According to r²SCAN, HfP [R3m] has an atomic volume of 18.0 Å³/atom. At the r²SCAN level, RbAuO2 [Cmcm] shows a shear elastic modulus of 14.2 GPa, a modulus of elasticity in tension of 37.2 GPa, a Poisson's ratio σ of 0.31, a ρ of 6.03 g cm⁻³, a bulk modulus (K) of 19.5 GPa and a universal elastic anisotropy (A_U) of 6.9. In the lab, it shows a density of 6.2 g/cm³ (KCuO2 type, X-ray diffraction). According to r2SCAN+U, Sr4ZnFe3O12 [Im-3m] has a shear elastic modulus of 85.4 GPa, a modulus of elasticity in tension of 214 GPa, a Poisson's ratio σ of 0.25, a ρ of 5.61 g cm⁻³, a bulk modulus (K) of 145 GPa and a universal elastic anisotropy (A_U) of 0.07. At the r²SCAN level, Cu2Ag2Zn3 [C2/m] shows a color coordinate L* of 87, a CIE a* of 6, a CIELAB b* of 12 and a metric chroma C*_ab of 14. At the r2SCAN+rVV10 level, 2H-VSe2 shows a net magnetization of 0.00 Bohr magnetons per atom. At the r²SCAN level, Sr6Ag5Au [Cmmm] shows an Im ε_inter at ħω = 0.5 eV of 6.4, an Im ε_inter at ħω = 0.75 eV of 2.4, an Im ε_inter at ħω = 1 eV of 2.5, an Im ε_inter at ħω = 1.25 eV of 2.7, an Im ε_inter at ħω = 1.5 eV of 3.7 and an Im ε_inter at ħω = 2 eV of 7.4. According to r2SCAN shifted to the HSE06 gap, Sr2SeF2 [I4/mmm] has a refractive index for 589 nm light polarised normal to the c axis of 2.02 and an index of refraction along c at a wavelength of 589 nm of 1.91. According to r²SCAN, Gd2RuB6 [Pbam] has a first-neighbor distance r(B–B) of 1.72 angstrom, a first-neighbor distance r(Ru–B) of 2.35 angstrom and a first-neighbor distance r(Gd–B) of 2.63 angstrom. At the r²SCAN level, FrAcO2 [P6_3/mmc] shows an occupation n_6d per Ac atom of 1.2, an Ac 6d-band center vs. VBM (occupied states) of -1.34 eV, an occupation n_5f per Ac atom of 0.5, an Ac 5f-band center vs. VBM (occupied states) of -1.07 eV, an occupation n_2p per O atom of 4.9 and an O 2p-band center vs. VBM (occupied states) of -0.88 eV. According to r²SCAN, Ta4W3 [Cm] has a calculated E_g of 0.00 eV. According to r²SCAN, CeNiGa [P-62m] has a color coordinate L* of 77, a CIE a* of 0.00, a CIELAB b* of -2 and a metric chroma C*_ab of 2. According to r²SCAN, Y6P5S [C2/m] has an absorption cross section per particle volume (C_abs/V) for a small sphere immersed in water, 400 to 700 nm of 10 μm²/μm³ and an absorption cross section per particle volume (C_abs/V) for a small sphere immersed in water, 700 to 1350 nm of 8.2 μm²/μm³. According to r²SCAN, Gd2LuSbO7 [Imma] has a principal component of the electric field gradient at the lutetium site of 31.2 ×10²¹ V/m², a η_Q(Lu) of 0.25, an absolute value of eQV_zz/h at the lutetium nucleus of 2635 MHz, a highest nuclear quadrupole resonance frequency of lutetium of 561 MHz, a principal component of the electric field gradient at the antimony site of 10.3 ×10²¹ V/m² and a η_Q(Sb) of 0.39. According to r²SCAN, La2Ni2Sn [C2/c] has an Im ε_inter at ħω = 0.5 eV of 68, an Im ε_inter at ħω = 0.75 eV of 48, an Im ε_inter at ħω = 1 eV of 39, an Im ε_inter at ħω = 1.25 eV of 31, an Im ε_inter at ħω = 1.5 eV of 26 and an Im ε_inter at ħω = 2 eV of 22. According to r2SCAN+rVV10, C13H11NO5 [P-1] has a formation enthalpy of -0.36 eV/atom. According to r2SCAN+U, CeH2CP2O6 [C2/m] has a formation enthalpy of -2.16 eV/atom.